{"formula": "Ag at the fcc Cu Σ5 (310)[001] symmetric tilt GB", "case": "substituting for Cu 1.1 Å from the boundary plane, one solute atom per 0.81 nm²", "xc": "r²SCAN", "remark": "this method missed its lab check", "ΔE_seg (bulk Cu substitutional reference, negative = exothermic segregation) [eV]": -0.14}